| compound | system | functional | remark | transition level above valence band of amorphous In2O3 (+3/+1) [eV] |
|---|---|---|---|---|
| V_O plus 2 N replacing 2 neighboring O, near the a-HfO2/a-In2O3 heterointerface | 2.4 Å into the amorphous In2O3 from interface 1 | HISS | one site in one model; the glass itself may hold the carrier; the same calculation in HSE06 missed its lab check | 2.19 |